Computed values

| Compound | Space group | System | Method | DOS within ~0.4 eV of EF [states/eV per atom] |
|---|---|---|---|---|
| Sr-La-In compound SrLa₅In₆ | #71 | Sr_La (q = 0) (site 2 of 3), 24-atom simulation cell | HSEsol | 0.529 |